{"formula": "TiSnO4", "sg": "Cmmm", "xc": "r²SCAN", "incompressibility [GPa]": 221}
{"formula": "Sc5As2Se2", "sg": "Cmce, #64", "xc": "r²SCAN", "incompressibility [GPa]": 81}